Relaxed structures from a DFT study of the aqueous cleavage of the Si-O bond of Si(CH3)2(OH)-OSiH3 (a cluster model of a low-k organosilicate) by H2F3⁻; 3 further explicit waters

They can include metastable forms and fragments. Learned potentials proposed many of the starting structures.

The reactants' complex (2 C, 3 F, 18 H, 5 O and 2 Si atoms, charge -1, singlet), relaxed in B3LYP-D4 in a continuum of water:
30
pbc="F F F"
C -1.157 -2.917 -1.112
Si -1.191 -1.35 -0.119
C -2.891 -0.822 0.388
O -0.315 -1.514 1.279
O -0.479 -0.144 -1.003
Si -0.148 0.443 -2.498
F 0.608 3.422 -0.469
F -0.921 2.79 1.104
F 2.312 -1.73 1.066
O 2.604 0.501 1.745
O 0.141 0.883 2.644
O 2.872 2.087 -0.359
H -0.123 -3.203 -1.363
H -1.717 -2.796 -2.055
H -1.616 -3.745 -0.547
H -2.854 0.114 0.969
H -3.373 -1.595 1.008
H -3.522 -0.652 -0.499
H 0.654 -1.701 1.19
H 1.292 0.786 -2.586
H -0.464 -0.577 -3.531
H -0.96 1.656 -2.755
H -0.168 3.102 0.319
H 2.489 -0.641 1.381
H 2.722 1.09 0.939
H 1.703 0.738 2.128
H -0.159 0.037 2.242
H -0.279 1.588 2.094
H 2.918 1.558 -1.17
H 2.021 2.592 -0.432

The products' complex (2 C, 3 F, 18 H, 5 O and 2 Si atoms, charge -1, singlet), relaxed in B3LYP-D4 in a continuum of water:
30
pbc="F F F"
C 1.96 1.435 0.593
Si 0.246 2.099 0.775
C -0.268 3.359 -0.47
O -0.884 0.9 0.794
O -0.124 -1.472 1.646
Si 0.795 -1.799 2.976
F 0.182 2.824 2.246
F -0.045 -2.887 -0.372
F -0.224 0.45 -3.103
O -2.05 0.232 -1.58
O -2.388 -2.415 -1.344
O 1.501 -1.515 -2.049
H 2.226 0.776 1.435
H 2.692 2.258 0.558
H 2.047 0.853 -0.339
H 0.39 4.242 -0.426
H -0.21 2.936 -1.486
H -1.305 3.688 -0.292
H -0.614 0.004 1.152
H 0.721 -0.607 3.854
H 0.282 -2.985 3.71
H 2.211 -2.054 2.602
H -0.08 -2.085 0.819
H -1.034 0.365 -2.44
H -1.696 0.497 -0.694
H -1.482 -2.66 -0.996
H -2.461 -2.852 -2.206
H 0.924 -0.824 -2.427
H -2.233 -0.748 -1.507
H 0.92 -2.019 -1.428

The reactants' complex (2 C, 3 F, 18 H, 5 O and 2 Si atoms, charge -1, singlet), relaxed in B3LYP-D4 in a continuum of water:
30
pbc="F F F"
C 1.588 0.925 -2.783
Si 0.278 0.442 -1.563
C -1.437 0.38 -2.261
O 0.7 -1.038 -0.942
O 0.28 1.536 -0.317
Si 1.186 2.697 0.412
F -1.549 0.833 2.676
F 0.691 0.557 3.021
F 0.684 -3.313 2.07
O -1.152 -2.68 0.048
O 1.802 -1.267 1.543
O -2.885 -0.861 1.121
H 1.603 0.228 -3.637
H 2.586 0.91 -2.312
H 1.407 1.94 -3.17
H -1.503 -0.364 -3.072
H -2.167 0.108 -1.482
H -1.722 1.363 -2.671
H -0.03 -1.65 -0.633
H 1.526 3.757 -0.573
H 2.449 2.133 0.946
H 0.395 3.298 1.509
H 1.394 -0.544 2.096
H 1.19 -2.417 1.864
H -0.622 -3.035 0.789
H -1.798 -2.06 0.471
H -0.445 0.699 2.839
H 1.51 -1.087 0.613
H -2.393 -0.237 1.71
H -3.567 -1.255 1.685

An intermediate (2 C, 3 F, 18 H, 5 O and 2 Si atoms, charge -1, singlet), relaxed in B3LYP-D4 in a continuum of water:
30
pbc="F F F"
C -1.257 -0.25 -1.242
Si -0.633 0.945 0.068
C -0.887 2.798 -0.113
O 0.103 0.351 1.502
O 1.054 0.973 -0.682
Si 1.859 1.947 -1.708
F -2.187 0.762 0.996
F 0.557 -3.331 0.434
F 4.064 -1.228 0.974
O 2.219 -1.453 -0.58
O -0.604 -2.135 2.11
O -3.189 -1.639 1.509
H -0.851 0.005 -2.233
H -2.355 -0.283 -1.305
H -0.906 -1.268 -1.003
H -0.793 3.101 -1.171
H -0.113 3.347 0.448
H -1.872 3.133 0.244
H 1.575 -2.117 -0.243
H 2.236 3.244 -1.082
H 1.068 2.255 -2.933
H 3.111 1.265 -2.132
H 1.069 0.349 1.419
H 0.002 -2.805 1.201
H 3.281 -1.323 0.334
H 1.737 -0.582 -0.629
H -1.58 -2.115 1.912
H -0.317 -1.186 1.96
H -3.484 -2.039 0.677
H -2.907 -0.722 1.268
